First-principles data

r2SCAN+U gives the scandium uranium oxide ScUO4 (P2_1/c) a ΔHf of -3.68 eV per atom.
r2SCAN meta-GGA predicts that the Ca-La-Ni compound CaLaNi2 (Amm2) has an avg. Bader charge (Ca) of 1.27 e, an avg. Bader charge (La) of 1.14 e and an avg. Bader charge (Ni) of -1.21 e.
r2SCAN+U shifted to the HSE06 gap predicts that the hafnium tantalum vanadium oxide HfTaVO6 (P4_2nm) has a refractive index extrapolated to infinite wavelength of 2.12, an electronic dielectric constant of 4.51, a refractive index at a wavelength of 589 nm of 2.18, a birefringence in the long-wavelength limit of 0.087, a refractive-index anisotropy at 589 nm of 0.089 and an Abbe number Vd of 27.
r2SCAN meta-GGA gives the Nb-V-Pd compound NbVPd2 (P4/mmm) a bulk modulus B of 178 GPa.